DFT results

## V_Si near the interface of a pseudomorphic Si<sub>0.5</sub>Ge<sub>0.5</sub> epilayer on Si(001), 2.1 Å into the Si0.5Ge0.5 from interface 1, at a site bonded to 2 Ge + 2 Si
TASK results
remark: one site in one model; a nearby site is lower; a lower state of another sort isn't counted; the same calculation in HSE06 missed its lab check
Fermi level position above the Si<sub>0.5</sub>Ge<sub>0.5</sub> VBM where the stable charge state changes between 0 and -1: 0.19 eV

## O vacancy near the SiO<sub>2</sub>/Si<sub>0.5</sub>Ge<sub>0.5</sub>(001) interface, with Si<sub>0.5</sub>Ge<sub>0.5</sub> strained to Si, 4.5 Å into the amorphous SiO2 from interface 2, at a site bonded to 2 Si
DFT-HSE06 results
remark: one site in one model; one charge is only metastable; this method missed its lab check
Fermi level position above the Si<sub>0.5</sub>Ge<sub>0.5</sub> VBM where the stable charge state changes between +1 and 0: -2.40 eV
energy from the +1/0 defect transition level up to the Si<sub>0.5</sub>Ge<sub>0.5</sub> CBM: 3.14 eV
thermodynamic transition level ε(+1/0) relative to the valence band maximum of amorphous SiO<sub>2</sub>: 2.00 eV
trap depth below the conduction band of amorphous SiO<sub>2</sub>, +1/0 transition: 5.47 eV